First-principles data

- Zr6C2N3O (C2/m): HSE06 hybrid DFT formation energy -1.77 eV per atom
- scandium tin oxide Sc6Sn2O, (0001) surface slab, slab thickness of about 10 Å, surface indexed in the ordered cell: HSE06 hybrid DFT calculated band gap 0.00 eV
- hafnium platinum nickel silicide Hf2PtNiSi2 (R3m), Ag substituting for Pt, on 1 of 4 sublattice sites: DFT (PBEsol) substitution energy 3.18 eV
- Ti-Ta compound TiTa (P4/mmm), (101) surface plane, 10.3 Å thin film: EAM (force field) surface energy 2.13 J/m²
- thallium copper tin selenide Tl2Cu2SnSe4 (Fmm2), neutral Se monovacancy (site 1 of 2), periodic cell with 36 atoms: HSE06 hybrid DFT calculated widest gap near the Fermi level 0.948 eV, calculated gap between filled and empty levels 0.948 eV
- InBSb2 (P3m1), (11-20) surface plane, 4.0 Å thin film: HSE06 hybrid DFT calculated smallest direct gap 1.310 eV
- tin ditelluride (SnTe2) (P63mc), Bi substituting for Sn, on 1 of 8 sublattice sites: HSE06+D3(BJ) substitution energy 0.40 eV
- Ti4AlC2S (P-6m2), neutral Ti monovacancy (site 1 of 2), 32-site supercell, all Δμ = 0 relative to the elemental phases: PET-MAD-S 1.6 (machine-learned potential) formation energy 4.31 eV